| Compound | Case | Functional | Remark | Result |
|---|---|---|---|---|
| RuF3* → RuF2* + F* on Al/Ru-terminated RuAl(110) | - | rev-vdW-DF2 | further bonds break past the saddle | Ru–F distance in the transition state, breaking bond 2.80 Å; rigid-slab imaginary frequency at the first-order saddle point, given as a positive number 201 cm⁻¹; net Bader charge of the adsorbate at the transition state -1.62 e; zero-point energy correction to the forward activation energy -0.05 eV |
| polar orthorhombic HfO2 (space group Pca2_1) with 6.25% of the cations replaced by Sr and 12.5% by Ta | no applied stress, random alloy modelled by one Hf26Ta4Sr2O64 SQS, single-domain, axis convention: 1 the longest axis, 3 parallel to P on the fluorite-referenced branch | r2SCAN | not checked against measurements | piezoelectric charge coefficient (d33) -0.6 pm/V; piezoelectric charge coefficient (d31) -7.5 pm/V; piezoelectric charge coefficient (d32) -2.0 pm/V; piezoelectric charge coefficient (d15) -4.1 pm/V; piezoelectric charge coefficient (d24) 9.1 pm/V; effective piezoelectric coefficient d33,f of a clamped film along c -3.08 pm/V |
| SiMe3(NMe2) adsorbed on fluorinated bixbyite In2O3(111), with 10.1 F per nm² | intact molecule, surface coverage 0.56 nm^-2 | r²SCAN+rVV10 | one of several forms of this termination | Bader charge on the adsorbate (net, positive for electron loss) 0.24 e; E_vac(after adsorption) − E_vac(before adsorption) -0.87 eV |
| α-alumina | H interstitial adjacent to a substitutional Hf impurity at the Al site, M_tot = 0 μ_B at q = +2, M_tot = 1 μ_B at q = +1, metastable state at q = +2 | DD-r²SCAN | one charge is never the lowest (negative U); the pair isn't bound at some charges | configuration-coordinate difference ΔQ between the q = +2 and q = +1 equilibrium geometries 2.30 amu^½ Å; ΔR_max between charge states +2 and +1 1.12 Å |